Computed values

Crystal, System, Theory, Remark, Result
H_i in a-In-Ga-O (In:Ga = 1:1), "site average, EF at the conduction-band edge, referenced to ½H2", HSE06, a learned potential made the glass; not checked against measurements, energy required to form the defect in charge state +1 -0.74 eV; DFE in charge state -1 (hydride only in charge state -1) 1.18 eV
C(CH2CH3)CH2CHCHCHCH ring adsorbed on Mo(110), -, RPBE//rev-vdW-DF2, the same calculation in rev-vdW-DF2 missed its lab check, "formation energy (reference species: CH4(g), H2(g)) 8.13 eV"
CC(O)CHC(CF3)O adsorbed on the Ru (0001) facet, -, rev-vdW-DF2, this method missed its lab check, ΔEf [CH4(g)/H2O(g)/HF(g)/H2(g) reference] 7.09 eV
CHC adsorbed on Rh(111) precovered with 4.0 I per nm², 1.01 nm² cell, optB88-vdW//rev-vdW-DF2, the same calculation in rev-vdW-DF2 missed its lab check on clean surfaces, "formation energy (reference species: CH4(g), H2(g)) 3.19 eV; shift in adsorption energy vs. the clean surface (positive if weaker) 0.62 eV"